Computed values

## AlH(CH3) on Al/Sc-terminated Al3Sc(111) with 4.3 preadsorbed N(CH3)2 per nm², in-plane cell area 1.16 nm²
rev-vdW-DF2 results
remark: the layer rearranges into a higher form than its reference, and a lower one may exist
shortest bond from adsorbate Al to surface Al: 3.15 Å
shortest bond from adsorbate Al to surface Sc: 3.31 Å
shortest bond from adsorbate H to surface Sc: 2.04 Å
Al-C bond length within the adsorbate: 1.98 Å
C-H bond length within the adsorbate: 1.10 Å
Al-H bond length within the adsorbate: 1.65 Å

## AlI/D0_23-ZrAl3(110) (Al-terminated)
rev-vdW-DF2 results
shortest bond from adsorbate Al to surface Al: 2.54 Å
Al-I bond length within the adsorbate: 2.55 Å

## Al(CH3)2Cl adsorbed on Al-terminated γ-TiAl(110) precovered with 8.8 CH3 per nm², in-plane cell area 1.37 nm²
rev-vdW-DF2 results
remark: the surface itself rearranges; the layer rearranges into a lower form than its reference; an adsorbed state may be short-lived; the layer has a lower arrangement that the search missed; the search may have missed a lower arrangement of the layer; may include a further rebuilding of the surface; the layer is metastable
shortest bond from adsorbate Al to surface Al: 3.01 Å
shortest bond from adsorbate Al to surface Ti: 3.04 Å
shortest bond from adsorbate Cl to surface Al: 2.35 Å
longest Al-C bond length within the adsorbate: 2.01 Å
Al-Cl bond length within the adsorbate: 2.38 Å